Simulation summary

When a Zn atom (bonded to 4 O; 2.98 Å from the defect) at interstitial H (charge +1; as a hydroxyl; nearest metals Zn at 2.5 Å, Zn at 2.5 Å, Zn at 2.6 Å, Zn at 2.7 Å and Zn at 2.8 Å) in amorphous indium-zinc oxide (1:5 In:Zn) is calculated with r²SCAN (remark: such values missed their lab check; a learned potential made the glass; includes a lasting rearrangement of the glass), the quadrupole coupling C_Q of ⁶⁷Zn is 13.8 MHz and the field-gradient asymmetry η is 0.21.
When a Zn atom (bonded to 3 O; to 4 O without the defect; 1.69 Å from the defect) at an O vacancy holding one H (charge -1; as H on metal; the missing O was bonded to 2 In and 1 Zn; nearest metals Zn at 1.7 Å, In at 1.7 Å, In at 2.3 Å, Zn at 3.2 Å and In at 3.3 Å) in amorphous InGaZnO4 of low density (5.53 g/cm³) is calculated with r²SCAN (remark: such values missed their lab check; a learned potential made the glass; metals trap two of the electrons, and in HSE06 such forms are almost never as stable as charge +1; the sign means little, as η is near 1), the quadrupole coupling C_Q of ⁶⁷Zn is -10.5 MHz and the field-gradient asymmetry η is 0.98.
We ran LAK on r2SCAN geometries on a Zn atom (bonded to 4 O; 3.74 Å from the defect) at an O vacancy (charge 0; the missing O was bonded to 2 In and 2 Zn; nearest metals Zn at 1.5 Å, In at 1.9 Å, In at 2.4 Å, Zn at 2.6 Å and Zn at 3.0 Å) in amorphous indium-zinc oxide (1:3 In:Zn) (remark: such values missed their lab check; a learned potential made the glass; it may ionize in a larger cell; includes a lasting rearrangement of the glass) and found that its quadrupole coupling C_Q of ⁶⁷Zn is -25.5 MHz.
We ran LAK on r2SCAN geometries on a Zn atom (bonded to 4 O; 3.09 Å from the defect) at an O vacancy holding two H (charge +2; as one H on metal and a hydroxyl; the missing O was bonded to 3 In; nearest metals In at 2.0 Å, In at 2.2 Å, In at 2.2 Å, Ga at 3.0 Å and Zn at 3.1 Å) in amorphous In-Ga-Zn oxide (In:Ga:Zn = 4:2:3) (remark: such values missed their lab check; a learned potential made the glass) and found that its quadrupole coupling C_Q of ⁶⁷Zn is 21.2 MHz.
We ran LAK on r2SCAN geometries on a Zn atom (bonded to 4 O at 1.94 to 2.11 Å) in amorphous mixed oxide of indium, gallium and zinc in the atomic proportions 1:3:6 (defect-free, quenched sample 4) (remark: such values missed their lab check; a learned potential made the glass) and found that its quadrupole coupling C_Q of ⁶⁷Zn is 22.5 MHz.
When a Zn atom (bonded to 4 O and 2 H; to 4 O without the defect; 1.89 Å from the defect) at an O vacancy holding two H (charge 0; as two H on metals; the missing O was bonded to 2 In, 1 Ga and 1 Zn; nearest metals Zn at 1.9 Å, Ga at 2.1 Å, In at 2.5 Å, In at 3.1 Å and In at 3.6 Å) in amorphous mixed oxide of indium, gallium and zinc in the atomic proportions 3:2:1 is calculated with r²SCAN (remark: such values missed their lab check; a learned potential made the glass), the quadrupole coupling C_Q of ⁶⁷Zn is 17.2 MHz and the field-gradient asymmetry η is 0.69.
When a Zn atom (bonded to 4 O at 1.91 to 2.21 Å) in amorphous mixed oxide of indium, gallium and zinc in the atomic proportions 5:1:3 (defect-free, quenched sample 1) is calculated with HSE06 on r2SCAN geometries (remark: such values missed their lab check; a learned potential made the glass), the quadrupole coupling C_Q of ⁶⁷Zn is -27.9 MHz.
We ran HSE06 on r2SCAN geometries on a Zn atom (neighbours O at 1.92, 1.97 and 2.00 Å; H at 1.75 Å; nearest metal In at 2.78 Å; 1.75 Å from the defect) at an O vacancy holding one H (charge +1; as H on metal; the missing O was bonded to 2 In and 2 Zn; nearest metals Zn at 2.0 Å, Zn at 2.1 Å, In at 2.1 Å, In at 2.4 Å and Zn at 3.4 Å) in amorphous indium-zinc oxide (1:2 In:Zn) (remark: such values missed their lab check; a learned potential made the glass) and found that its quadrupole coupling C_Q of ⁶⁷Zn is 26.2 MHz and its field-gradient asymmetry η is 0.77.
When a Zn atom (bonded to 4 O at 1.90 to 2.06 Å) (the higher in coupling of 2 such) in amorphous gallium-zinc oxide (1:5 Ga:Zn) (defect-free, quenched sample 1) is calculated with r²SCAN (remark: such values missed their lab check; a learned potential made the glass), the quadrupole coupling C_Q of ⁶⁷Zn is 27.5 MHz and the field-gradient asymmetry η is 0.42.
We ran LAK on r2SCAN geometries on a Zn atom (with a share of the trapped electrons; neighbours O at 1.94, 2.02 and 2.26 Å; nearest metal Ga at 2.62 Å; 1.51 Å from the defect) at an O vacancy (charge 0; the missing O was bonded to 1 In, 1 Ga and 1 Zn; nearest metals Ga at 1.4 Å, Zn at 1.5 Å, In at 2.8 Å, Ga at 3.3 Å and Zn at 3.5 Å) in amorphous In-Ga-Zn oxide (In:Ga:Zn = 1:1:4) (remark: such values missed their lab check; a learned potential made the glass) and found that its quadrupole coupling C_Q of ⁶⁷Zn is 25.4 MHz and its field-gradient asymmetry η is 0.68.
We ran LAK on r2SCAN geometries on a Zn atom (bonded to 4 O; 2.91 Å from the defect) at an O vacancy (charge 0; the missing O was bonded to 1 In, 1 Ga and 2 Zn; nearest metals Ga at 1.7 Å, In at 1.9 Å, Zn at 2.4 Å, Zn at 2.9 Å and Zn at 2.9 Å) in amorphous mixed oxide of indium, gallium and zinc in the atomic proportions 3:1:2 (remark: such values missed their lab check; a learned potential made the glass; includes a lasting rearrangement of the glass) and found that its quadrupole coupling C_Q of ⁶⁷Zn is 19.8 MHz.
We ran LAK on r2SCAN geometries on a Zn atom (bonded to 5 O; 2.44 Å from the defect) at interstitial H (charge +1; as a hydroxyl; nearest metals Zn at 2.2 Å, Zn at 2.3 Å, Zn at 2.4 Å, In at 2.8 Å and In at 2.9 Å) in amorphous mixed oxide of indium, gallium and zinc in the atomic proportions 5:1:6 (remark: such values missed their lab check; a learned potential made the glass) and found that its quadrupole coupling C_Q of ⁶⁷Zn is 14.0 MHz.
When a Zn atom (bonded to 4 O; 3.56 Å from the defect) at an O vacancy (charge +2; the missing O was bonded to 1 In, 1 Ga and 2 Zn; nearest metals Zn at 1.7 Å, In at 2.3 Å, Ga at 2.5 Å, Zn at 3.1 Å and Zn at 3.3 Å) in amorphous In-Ga-Zn oxide (In:Ga:Zn = 1:1:2) is calculated with HSE06 on r2SCAN geometries (remark: such values missed their lab check; a learned potential made the glass; includes a lasting rearrangement of the glass), the quadrupole coupling C_Q of ⁶⁷Zn is 18.5 MHz.
We ran HSE06 on r2SCAN geometries on a Zn atom (bonded to 4 O at 1.91 to 2.01 Å) in amorphous gallium-zinc oxide (1:2 Ga:Zn) (defect-free, quenched sample 1) (remark: such values missed their lab check; a learned potential made the glass) and found that its quadrupole coupling C_Q of ⁶⁷Zn is 14.0 MHz.
We ran HSE06 on r2SCAN geometries on a Zn atom (neighbours O at 1.91, 1.94, 2.06 and 2.10 Å; nearest metal Zn at 2.77 Å; 3.77 Å from the defect) at interstitial H (charge +1; as a hydroxyl; nearest metals Ga at 2.5 Å, Ga at 2.5 Å, In at 2.6 Å, Ga at 2.9 Å and Ga at 3.3 Å) in amorphous mixed oxide of indium, gallium and zinc in the atomic proportions 1:2:1 (remark: such values missed their lab check; a learned potential made the glass) and found that its quadrupole coupling C_Q of ⁶⁷Zn is -31.8 MHz and its field-gradient asymmetry η is 0.65.
When a Zn atom (bonded to 5 O; to 4 O without the defect; 2.61 Å from the defect) at interstitial H (charge -1; as a hydroxyl; nearest metals Ga at 2.4 Å, Zn at 2.6 Å, In at 2.9 Å, Zn at 3.0 Å and Zn at 3.0 Å) in amorphous mixed oxide of indium, gallium and zinc in the atomic proportions 1:3:2 is calculated with r²SCAN (remark: such values missed their lab check; a learned potential made the glass; metals trap two of the electrons, and in HSE06 such forms are almost never as stable as charge +1; includes a lasting rearrangement of the glass; the sign means little, as η is near 1), the quadrupole coupling C_Q of ⁶⁷Zn is 12.0 MHz and the field-gradient asymmetry η is 0.96.